rutile GeO$_{2}$ [P4$_{2}$/mnm], strontium on the germanium site / r2SCAN / nearest-neighbour distance d$_{NN}$ of Sr (neighbour: O), charge -1: 2.15 Å / Sr off-site displacement, q = -1: 0.45 Å / nearest-neighbour distance d$_{NN}$ of Sr (neighbour: O), charge -2: 2.16 Å / Sr off-site displacement, q = -2: 0.40 Å
alpha-BeO, strontium on the beryllium site / HSE06 / nearest-neighbour distance d$_{NN}$ of Sr (neighbour: O), charge +1: 2.12 Å / Sr off-site displacement, q = +1: 0.11 Å / nearest-neighbour distance d$_{NN}$ of Sr (neighbour: O), charge 0: 2.14 Å / Sr off-site displacement, q = 0: 0.05 Å / nearest-neighbour distance d$_{NN}$ of Sr (neighbour: O), charge -2: 2.15 Å / Sr off-site displacement, q = -2: 0.07 Å
Y$_{3}$Al$_{5}$O$_{12}$ garnet, strontium on the aluminum site, on the 16a site with 6 O neighbours at a mean 1.92 Å / DD-RSH-CAM / nearest-neighbour distance d$_{NN}$ of Sr (neighbour: O), charge +1: 2.30 Å / Sr off-site displacement, q = +1: 0.24 Å / nearest-neighbour distance d$_{NN}$ of Sr (neighbour: O), charge -1: 2.31 Å / Sr off-site displacement, q = -1: 0.00 Å